We ran r2SCAN on SrRhAtO₆ (space group P312, trigonal) and found that its Rh–O nearest-neighbor distance is 1.99 angstrom, its At–O nearest-neighbor distance is 2.07 angstrom and its Sr–O nearest-neighbor distance is 2.52 angstrom.

We ran r2SCAN on Ca₅Pt₃ (space group I4/mcm, tetragonal) and found that its nearest-neighbour Pt–Pt distance is 2.70 angstrom and its Ca–Pt nearest-neighbor distance is 2.93 angstrom.

We ran r2SCAN on Ba₃Bi₂ZnO₉ (space group P3̄m1, trigonal) and found that its partial DOS of Ba 5d states at EF per eV and Ba atom is 0.003, its partial DOS of Bi 6s states at EF per eV and Bi atom is 0.005, its partial DOS of Bi 6p states at EF per eV and Bi atom is 0.003, its partial DOS of Zn 3d states at EF per eV and Zn atom is 0.12 and its partial DOS of O 2p states at EF per eV and O atom is 0.14.

We ran r2SCAN on KClF4 (space group I4/mcm) and found that its shear modulus of elasticity is 8.4 GPa, its Young's modulus E is 22.7 GPa, its Poisson's coefficient ν is 0.35, its crystallographic density Dx is 2.50 g/cm^3, its bulk modulus of elasticity is 24.4 GPa and its universal anisotropy index A^U is 0.70.

We ran HSE06 on Co₃Sb(PO₄)₄ (space group Pm, monoclinic) and found that its computed minimum direct band gap is 1.93 eV and its computed band gap in the presence of spin-orbit coupling is 1.90 eV.

When BaRu₄Sn₆ (space group I4̄2m, tetragonal) is calculated with r2SCAN, the interband imaginary permittivity ε″ at 3 eV is 18 and the interband imaginary permittivity ε″ at 5 eV is 9.8.

When ScZr2P2 (space group P4/mbm) is calculated with r2SCAN, the reflectivity for light of wavelength 450 nm is 41 %, the reflectivity for light of wavelength 550 nm is 47 %, the reflectivity for light of wavelength 633 nm is 46 % and the reflectivity for light of wavelength 650 nm is 47 %.

We ran r2SCAN on the Mössbauer hyperfine parameters of 119Sn in Sr₄AgSn (space group C2/c, monoclinic) and found that its Sn Mössbauer shift δ (w.r.t. CaSnO₃ or SnO₂) is 1.94 mm/s, its Mössbauer quadrupole splitting of tin is -0.63 mm/s, its EFG tensor eigenvalue Vzz for Sn is 7.63 ×10²¹ V/m² and its EFG asymmetry parameter η at the Sn site is 0.02.

When LaCu₂CmO₄ (space group P3̄m1, trigonal) is calculated with r²SCAN shifted to the HSE06 gap, the RI (long-wavelength limit) is 2.08, the electronic contribution to the dielectric constant is 4.34, the n at 589 nm is 2.17, the Δn (long-wavelength limit) is 0.120, the optical birefringence at 589 nm is 0.150 and the Abbe number (νd) is 17.

We ran r2SCAN on Sc₄NiZn₃ (space group P4/mmm, tetragonal) and found that its shear modulus of elasticity is 46.9 GPa, its Young's modulus E is 120 GPa, its Poisson's coefficient ν is 0.28, its crystallographic density Dx is 5.10 g/cm^3, its bulk modulus of elasticity is 89.5 GPa and its universal anisotropy index A^U is 0.82.

When NaTlMn2I8 (space group P-3) is calculated with r²SCAN+U+rVV10, the spontaneous magnetization is 0.20 T and the spin polarization ratio at the Fermi level is 100 %.

We ran r²SCAN+rVV10 on KCdCl₂F (space group P2₁/m, monoclinic) and found that its Cd–F nearest-neighbor distance is 2.13 angstrom, its K–F nearest-neighbor distance is 2.51 angstrom and its Cd–Cl nearest-neighbor distance is 2.61 angstrom.